Simulation summary

Calculations on RuI3 (C2/m) with DFT (LDA) yield a total magnetic moment per atom of 0.00 μB/atom.

With DFT-r2SCAN, we obtain for Fe2Pt2Ni3 (Cmmm) (under uniaxial strain of -0.5% in the [100] direction) a total magnetic moment per atom of 1.23 μB/atom.

With revPBE0, we obtain for La6IrO12 (R-3) (+3% biaxial strain parallel to (0001)) a total magnetic moment per atom of 0.16 μB/atom.

Calculations on Fe2Co5Ni (I4/mmm) with DFT-PBEsol yield a total magnetic moment per atom of 1.68 μB/atom.

With DFT-PBEsol, we obtain for ZnMn2SnO6 (R3) (ferromagnetic order) a total magnetic moment per atom of 0.80 μB/atom.

Calculations on VP2O6F2 (P-3) with DFT-r2SCAN yield a total magnetic moment per atom of 0.09 μB/atom.

With DFT-r2SCAN, we obtain for W5CoRu5Pt (Imm2) (constrained to the Nb5CoRu5Pt lattice) a total magnetic moment per atom of 0.18 μB/atom.

With AM05, we obtain for Ti2Co3Ni2Al3 (P4mm) (at 8 GPa) a total magnetic moment per atom of 0.00 μB/atom.

With AM05, we obtain for Pb2RuTaO6 (P4/mmm) (-2% biaxial strain parallel to (110)) a total magnetic moment per atom of 0.06 μB/atom.

Calculations on D019 WCo3 (P63/mmc) (+1.2% biaxial strain in the (0001) plane) with DFT-HSE06 yield a total magnetic moment per atom of 0.65 μB/atom.

Calculations on BaCoBi2 (Cmcm) with DFT (LDA) yield a total magnetic moment per atom of 0.05 μB/atom.

With DFT-PBEsol, we obtain for CuPtF6 (P-31c) a total magnetic moment per atom of 0.12 μB/atom.

With TM, we obtain for MnRh2Pt6 (C2/m) (remark: not the ground state) a total magnetic moment per atom of 0.44 μB/atom.

Calculations on Fe2CoMn3 (P2/m) with PBEsol+SOC yield a total magnetic moment per atom of 0.00 μB/atom.

Calculations on CrAu5 (C2/m) (under uniaxial strain of +1% in the [001] direction) with BEEF-vdW yield a total magnetic moment per atom of 0.00 μB/atom.

With DFT-PBEsol, we obtain for CdRhCo2C (P4/mmm) a total magnetic moment per atom of 0.21 μB/atom.

Calculations on TaNi7 (Fm-3m) with DFT (LDA) (remark: doubtful) yield a total magnetic moment per atom of 0.00 μB/atom.

With DFT-r2SCAN, we obtain for CrIr5 (Cmmm) (uud state) a total magnetic moment per atom of 0.08 μB/atom.

Calculations on RbMnBi (P4/nmm) with rMS-RPBEl (remark: not the ground state) yield a total magnetic moment per atom of 1.64 μB/atom.

With DFT-PBEsol, we obtain for NpNi2Ge2 (P4/mmm) (under uniaxial strain of +0.5% in the [001] direction) a total magnetic moment per atom of 0.00 μB/atom.

With DFT-HSE06, we obtain for UGeO4 (I41/amd) a total magnetic moment per atom of 0.33 μB/atom.

With PBEsol+SOC, we obtain for Mg4VO5 (I4/m) (FM configuration) a total magnetic moment per atom of 0.30 μB/atom.

With HSE06+D3(BJ), we obtain for Ce2GeCl2 (P-3m1) (at 4 GPa) a total magnetic moment per atom of 0.40 μB/atom.

With MGGAC, we obtain for K3MnCl5 (I4/mcm) (ferromagnetic (101) sheets with alternating magnetization) a total magnetic moment per atom of 0.00 μB/atom.

With DFT-r2SCAN, we obtain for CrHfCN (Fdd2) a total magnetic moment per atom of 0.68 μB/atom.

Calculations on MnPd2PtNi4 (P4/mmm) with DFT-PBEsol yield a total magnetic moment per atom of 0.85 μB/atom.

With DFT-r2SCAN, we obtain for MgFePd6 (I4mm) a total magnetic moment per atom of 0.61 μB/atom.

With DFT (LDA), we obtain for TiMn2Te6 (C2/m) a total magnetic moment per atom of 0.55 μB/atom.

With DFT-r2SCAN, we obtain for H4MnO2Cl2 (C2/m) (+3% [001] uniaxial strain, lateral dimensions fixed) (remark: not the ground state) a total magnetic moment per atom of 0.56 μB/atom.

With HSE12s, we obtain for Hf4Fe4Cu2Rh2AlIn3 (Fmm2) (-1% biaxial strain in the (001) plane) a total magnetic moment per atom of 0.34 μB/atom.

With MS-PBEl, we obtain for TiVSn2S8 (P2/m) a total magnetic moment per atom of 0.08 μB/atom.

Calculations on FeCo2Ni (P2/m) with r²SCAN+SOC yield a total magnetic moment per atom of 1.74 μB/atom.